Simulation summary

Formula	Symmetry	Case	Method	Remark	Result
InGaZnO4 in a low-density amorphous state at 5.24 g/cm³	-	In atom (bonded to 5 O at 2.00 to 2.33 Å), undefected host, quenched structure no. 5	r²SCAN with semicore states	such values missed their lab check, which had only other elements; a learned potential made the glass	quadrupole coupling C_Q of ¹¹⁵In -354 MHz
Si0.5Ge0.5(100)-(2×1):H (one H per dimer atom)	-	etch step (*Ge)2Si(OH)2 + H2O(g) → (*Ge)Si(OH)3 + *GeH (H2O breaking the Si-Ge back bond; once the site has reacted with 1 H2O), at the silicon atom that originally has 1.64 and 1.65 Å Si-O bonds and 2.38 and 2.39 Å Si-Ge bonds, losing the 2.38 Å bond, 1.22 nm² per cell	transition-state theory on HSE06-D3(BJ)//r²SCAN+rVV10	r2SCAN+rVV10 missed its lab check on barriers; one random arrangement of the alloy	log10 of the rate of crossing the barrier in s⁻¹ (from the gas at 1 Torr, per free site, 25 °C) -10.7; log10 of the rate of crossing the barrier in s⁻¹ (from the gas at 1 Torr, per free site, 250 °C) -5.4; log10 of the rate of crossing the barrier in s⁻¹ (from the gas at 1 Torr, per free site, 600 °C) -2.5; log10 of the rate constant of crossing the barrier in s⁻¹ (from the adsorbed state, 25 °C) -7.0; log10 of the rate constant of crossing the barrier in s⁻¹ (from the adsorbed state, 250 °C) 1.1; log10 of the rate constant of crossing the barrier in s⁻¹ (from the adsorbed state, 600 °C) 5.4
the gas-phase reaction Ti(SiMe3)4 → Ti(SiMe3)3 + SiMe3	-	-	PBE0-D3(BJ)	not checked against measurements	bond dissociation enthalpy at 298 K 193.1 kJ/mol; reaction entropy at 298 K and 1 bar 211 J/(mol K)
gas-phase dissociative ionization e⁻ + AsH(NMe2) → As(NMe2)⁺ + H + 2 e⁻	-	-	PBE0-D3(BJ)//ωB97X-D3(BJ)	not checked against measurements	thermochemical threshold energy at 0 K 9.74 eV
α-quartz SiO2	P3221	(Mg_Si + V_O) complex, charge +1, spin 1/2, about C1 symmetry, nucleus: O with 1 Si at 1.57 Å and 1 Mg at 1.80 Å, 2.82 Å from the atom with the most spin	r²SCAN on HSE06 geometries	HSE06, which gave the structure, may spread the hole too far	quadrupole coupling eQVzz/h of ¹⁷O -1.96 MHz; net spin on the atom (in its Voronoi cell) 0.111 electrons
gas-phase reaction IrCp(CO)(SMe2) → IrCp(CO) + Me2S	-	-	r²SCAN-D4//PBE0-D3(BJ)	not checked against measurements; a ground state's spin is unsure	bond dissociation enthalpy at 298 K 205.2 kJ/mol
reaction Co(CO)* → Co* + CO* on Si-terminated CoSi2(111) precovered with 16.1 Si per nm²	-	1.12 nm² surface supercell	RPBE//rev-vdW-DF2	the saddle has no imaginary mode on a rigid slab; the top lies below the separated reactants or products	activation barrier from the adsorbed reactant 1.86 eV; reverse activation barrier from the separately adsorbed products -0.01 eV; energy of the transition state less that on the clean surface, both relative to the gas 0.85 eV
gaseous InMe2Cl	-	name: chlorodimethylindium	ωB97M-V without VV10//ωB97X-D3(BJ)	-	dipole moment 3.72 D
gas-phase reaction HfCl(OiPr)3 → HfCl(OiPr)2 + OiPr	-	-	a collision-limit estimate on ωB97M(2)//PBE0-D3(BJ)	not checked against measurements	log10 of an upper bound on the high-pressure rate constant in s⁻¹ (200 °C) -36.2; log10 of an upper bound on the high-pressure rate constant in s⁻¹ (300 °C) -26.4; log10 of an upper bound on the high-pressure rate constant in s⁻¹ (400 °C) -19.5
WF4 adsorbed on the W (110) facet	-	-	r²SCAN+rVV10//rev-vdW-DF2	the same calculation in rev-vdW-DF2 missed its lab check	adsorption energy (negative if bound) -4.85 eV; formation energy (against W(s), HF(g) and H2(g)) -4.57 eV
amorphous 1:3:6 indium-gallium-zinc oxide	-	In atom (neighbours O at 2.01, 2.12, 2.17, 2.40 and 2.51 Å; nearest metal Zn at 3.13 Å; 2.28 Å from the defect) at an O vacancy (charge +2; the missing O was bonded to 1 In and 2 Zn; nearest metals In at 2.3 Å, Zn at 2.6 Å, Zn at 2.9 Å, Zn at 2.9 Å and Zn at 3.1 Å)	HSE06 ΔSCF on r²SCAN geometries	not checked against measurements; a learned potential made the glass; without the cell's charged background, about 0.2 eV higher per unit of positive charge	core-level In 3d binding-energy shift (relative to its element's mean in the defect-free film) 0.79 eV
ZrAl	Cmcm	Al-rich by 0.2 at.%	RPBE + transition-state theory with r²SCAN vibrations	the same calculation in r2SCAN missed its lab check on diffusion in compounds; a lower path may exist	Arrhenius activation energy at 300 °C of the net-transport (not tracer) diffusivity of Al (along b) 3.42 eV; log10 of the net-transport (not tracer) diffusivity of Al in cm²/s at 100 °C (along b) -47.0; log10 of the net-transport (not tracer) diffusivity of Al in cm²/s at 300 °C (along b) -30.9; log10 of the net-transport (not tracer) diffusivity of Al in cm²/s at 400 °C (along b) -26.4